| Compound | Symmetry | Theory | Remark | Highest-frequency Γ mode without LO–TO splitting [cm-1] | expt. |
|---|---|---|---|---|---|
| trigonal selenium | P3_121 | r2SCAN+D3(BJ) | doubtful: it relaxed to a cell whose proportions differ from the given one's by over 8%; without LO-TO splitting | 235 | highest zone-centre phonon = 237 cm⁻¹ (trigonal, A1 mode, Raman scattering) |